Computed values

DFT (LDA) predicts that Sc3In3Al2N8 (space group P2/m) (-3% uniaxial strain along [010]) has a theoretical minimum direct energy gap of 2.121 eV.